First-principles data

## zirconium(IV) silicate (I41/amd), substitutional Al on the Si site (Al_Si), charge +1, spin 1, about C2 symmetry, nucleus: Zr with 8 O at 2.06 to 2.30 Å, 2.22 Å from the atom with the most spin, mean of 2 alike
PBEsol on HSE06 geometries results
remark: a lower, rearranged state exists; not a gapped ground state in this method; the isotropic part is numerically unsure by about 3 MHz; the isotropic part lacks core polarization
isotropic ⁹¹Zr hyperfine coupling a: 3.06 MHz

## monoclinic zirconium(IV) oxide (P21/c), substitutional Ir on the Zr site (Ir_Zr), charge +1, spin 1, about C1 symmetry, nucleus: Zr with 7 O at 2.04 to 2.27 Å, 3.21 Å from the atom with the most spin
r2SCAN on HSE06 geometries results
remark: hardly checked against measurements for such a metal; the ground state is unsure; the isotropic part is numerically unsure by about 3 MHz; the isotropic part lacks core polarization; in a test radical the isotropic part was over 25% off the all-electron value
isotropic ⁹¹Zr hyperfine coupling a: -10.0 MHz

## C-type yttrium sesquioxide, substitutional Ca on the Y site neighboring substitutional Zr on the Y site (Ca_Y–Zr_Y), charge +1, spin 1/2, on the Y site with 6 O at a mean 2.28 Å and the Y site with 6 O at a mean 2.28 Å, about C1 symmetry, nucleus: Zr with 6 O at 2.07 to 2.22 Å, part of the defect, 5.59 Å from the atom with the most spin
PBEsol on HSE06 geometries results
remark: the isotropic part is numerically unsure by about 3 MHz; the isotropic part lacks core polarization
isotropic ⁹¹Zr hyperfine coupling a: 0.06 MHz

## ordered Hf0.5Zr0.5O2 (Pc), substitutional Sr on the Hf site neighboring substitutional Ta on the Hf site (Sr_Hf–Ta_Hf), polar orthorhombic phase, Hf and Zr in alternate (001) planes, charge 0, spin 1/2, about C1 symmetry, nucleus: Zr with 7 O at 2.03 to 2.29 Å, 4.01 Å from the atom with the most spin
r2SCAN on HSE06 geometries results
remark: this charge is never the stable one; the isotropic part is numerically unsure by about 3 MHz; the isotropic part lacks core polarization; in a test radical the isotropic part was over 25% off the all-electron value
isotropic ⁹¹Zr hyperfine coupling a: -14.2 MHz

## m-hafnium(IV) oxide, substitutional Y on the Hf site neighboring substitutional Zr on the Hf site (Y_Hf–Zr_Hf), charge 0, spin 1/2, about C1 symmetry, nucleus: Zr with 7 O at 1.99 to 2.26 Å, part of the defect, 3.72 Å from the atom with the most spin
r2SCAN on HSE06 geometries results
remark: the isotropic part is numerically unsure by about 3 MHz; the isotropic part lacks core polarization; in a test radical the isotropic part was over 25% off the all-electron value
isotropic ⁹¹Zr hyperfine coupling a: 0.74 MHz

## c-diindium trioxide, substitutional Zr on the In site neighboring the In vacancy (Zr_In–V_In), charge -1, spin 1/2, on the In site with 6 O at a mean 2.18 Å and the In site with 6 O at a mean 2.19 Å, about C1 symmetry, nucleus: Zr with 6 O at 1.97 to 2.26 Å, part of the defect, 5.37 Å from the atom with the most spin
HSE06 results
remark: this charge is never the stable one; the isotropic part is numerically unsure by about 3 MHz; the isotropic part lacks core polarization
isotropic ⁹¹Zr hyperfine coupling a: 0.05 MHz